At the r²SCAN level, Be8Se7O (space group No. 156) shows an electron band mass of 0.39 mₑ.
At the AK13 level, RbK2TlI4 (space group No. 10) (remark: doubtful) shows an electron band mass of 1.40 mₑ.
At the r²SCAN level, LiFeF6 (space group No. 148) (remark: doubtful) shows an electron band mass of 4.95 mₑ.
At the HSE level, Hg2Cd4SeTe5 (space group P3m1) shows an electron band mass of 0.06 mₑ.
According to PBEsol+U, Be2ZnCdSe4 (space group No. 6) has an electron band mass of 0.16 mₑ.
According to r2SCAN+D3(BJ), Sn3SSe5 (space group No. 146) has an electron band mass of 0.34 mₑ.
According to optB88-vdW, SnTiSiGeO7 (space group No. 1) (remark: doubtful) has an electron band mass of 3.47 mₑ.
At the r²SCAN level, Sr2GeSe3 (space group No. 164) shows an electron band mass of 0.28 mₑ.
According to GGA-PBEsol, KLi2AsS4 (space group No. 121) has an electron band mass of 0.56 mₑ.
According to WC, NaBrCl2 (space group R-3m) has an electron band mass of 0.86 mₑ.
At the mTASK level, Rb2ScInI2Br4 (space group No. 2) (remark: doubtful) shows an electron band mass of 1.44 mₑ.
At the SCAN level, Mg2Sb2S4BrCl (space group No. 8) (remark: doubtful) shows an electron band mass of 0.44 mₑ.
According to GGA-PBEsol, LiCaIrH6 (space group No. 216) has an electron band mass of 0.49 mₑ.
According to DFT-LDA, CsMgSb (space group No. 129) has an electron band mass of 0.25 mₑ.
At the GGA-PBEsol level, FrNa3I4 (space group No. 65) shows an electron band mass of 0.29 mₑ.
According to DFT-LDA, CaTlSCl (space group No. 160) has an electron band mass of 1.19 mₑ.
At the HSE level, In2MnSnS4 (space group No. 121) shows an electron band mass of 0.29 mₑ.
According to r2SCAN+SOC, Mg3PCl3 (space group No. 6) has an electron band mass of 0.36 mₑ.
At the DFT-LDA level, calcium zirconate (space group No. 63) shows an electron band mass of 0.74 mₑ.
According to HSE12s, NaGaSe2O8 (space group C2/m) has an electron band mass of 0.49 mₑ.
At the HSE06+D3(BJ) level, YLuGa2Te6 (space group Cm) shows an electron band mass of 0.26 mₑ.
At the r2SCAN+D3(BJ) level, MgCd2HgSe4 (space group No. 38) shows an electron band mass of 0.09 mₑ.
At the GGA-PBEsol level, Li4Si2SeS5 (space group No. 1) shows an electron band mass of 0.48 mₑ.
At the LMBJ level, CoPS4 (space group C2/m) shows an electron band mass of 1.45 mₑ.
According to AM05+U, MgZn2CdTe4 (space group No. 6) has an electron band mass of 0.11 mₑ.
According to DFT-LDA, InGa4P3As2 (space group I-4m2) has an electron band mass of 0.06 mₑ.
According to SOGGA11, Cd3HgSTe3 (space group No. 156) has an electron band mass of 0.11 mₑ.
According to TASK, Ba4AlGa3O10 (space group Fmm2) has an electron band mass of 0.30 mₑ.
According to mBEEF, MgPbF6 (space group Fm-3m) has an electron band mass of 0.66 mₑ.
According to r²SCAN, InGaAlP3 (space group No. 9) (remark: doubtful) has an electron band mass of 0.37 mₑ.
According to rSCAN, Ba2SH2 (space group No. 164) has an electron band mass of 0.69 mₑ.
At the r²SCAN level, YScGa2N4 (space group P4mm) (remark: doubtful) shows an electron band mass of 0.33 mₑ.